Simulation summary

[HSE06 hybrid DFT] LuAlO3 [Imma], (121) surface, ending in 2 O over O, from the bulk band edges: ionization potential (IP) = 7.8 eV
[r2SCAN+U] βII-FeLi₂SiO₄, (110) facet, Fe termination above O, from the bulk band edges: ionization potential (IP) = 4.5 eV